| compound | space group | system | method | result |
|---|---|---|---|---|
| Zn₃Hg₂MgS₆ | P3m1, #156 | P = 2 GPa | PBEsol | mean atomic volume 21 A^3/atom |
| Ge₃Si₄C₇ | R3m, #160 | - | r²SCAN+rVV10+SOC | hole effective mass (harmonic mean over directions) 0.556 m_0 |
| SnAu₂In₂ | P-3m1, #164 | - | r2SCAN | Drude plasma energy ħω_p averaged over directions 8.104 eV; in-plane Drude plasma frequency 8.337 eV; free-carrier plasma energy in the c direction 7.618 eV; directionally averaged resistivity–mean free path product 9.452 10⁻¹⁶ Ω m²; in-plane ρλ product 8.964 10⁻¹⁶ Ω m²; ρ × λ parallel to the c axis 10.61 10⁻¹⁶ Ω m² |
| VAlO₄ | Cmcm, #63 | - | TM | theoretical bandgap 3.2 eV |